DFT results

Q: What does DFT-r2SCAN give for the (001) surface plane of tetragonal barium peroxide (slab thickness = 10.3 Å)?
A: The ionization potential (IP) is 4.59 eV.